r2SCAN on r2SCAN+rVV10 geometries gives a free-standing (001) film of 6 cation layers cut from polar orthorhombic (Pca21) Hf0.5Zr0.5O2 (polar axis c, Hf and Zr in alternate planes, with 3 H2O taken up on each face and 1 × (H⁺ taken off on the positive face and H⁺ added on the negative face) per 26 Å² cell) (remark: not checked against measurements; rough, as the bare film leaves this phase) an energy change from the bare film (per cell, taking up H2O, negative if favorable) of -7.120 eV.

r2SCAN on r2SCAN+rVV10 geometries predicts that a free-standing (101) film of 8 cation layers cut from polar orthorhombic (Pca21) HfO2 (polar axis c, at -1.5% biaxial strain, with 1 × (OH⁻ added on the positive face and H⁺ added on the negative face) per 35 Å² cell) (remark: not checked against measurements; rough, as the bare film leaves this phase) has an energy change from the bare film (per pair of charges put on the faces, taking up H2O, negative if favorable) of -3.076 eV.

PBEsol on r2SCAN+rVV10 geometries gives a slab model of the orthorhombic Pca21 ZrO2 (011) surface (free-standing, 8 cation layers) (polar c axis, +3% in-plane biaxial strain, 1 OH⁻ on the P+ face and 1 H⁺ on the P− face per 40 Å²) (remark: not checked against measurements; includes the effect of the field from its faces' net charge; rough, as the bare film leaves this phase) an energy change from the bare film (per pair of charges put on the faces, taking up H2O, negative if favorable) of -0.593 eV.